Calculated properties

At the r²SCAN with HSE06 band edges level, the point defect Zr_Sc in Sc2S3 (space group Fddd) (site 16g at 0.12 0.12 0.04) (remark: further charges may be stable) shows a (+1/0) defect level above the top of the valence band of 1.97 eV and a (+1/0) defect level below the bottom of the conduction band of 0.02 eV.